First-principles data

Task: estimate the r²SCAN result for the (001) face of CrHf₂N₃ (I4/mmm, No. 139) (6.6-Å-thick slab).
Answer: surface energy per unit area 1.17 J/m²

Task: estimate the LDA result for the (001) face of potassium dichloroiodate (C2/c, No. 15) (8.7-Å-thick slab) (remark: doubtful: it includes the strain energy of another functional's geometry).
Answer: surface energy per unit area 0.10 J/m²

Task: estimate the EAM (force field) result for the (11-20) face of Co₃Cu₃Pt (R3m, No. 160) (5.1-Å-thick slab).
Answer: surface energy per unit area 2.15 J/m²

Q: What does r2SCAN+SOC give for the (001) surface of Ag2CuIn4 (C2/m) (10.5 Å film) (remark: doubtful: it includes the strain energy of another functional's geometry)?
A: The surface energy per unit area is 0.67 J/m².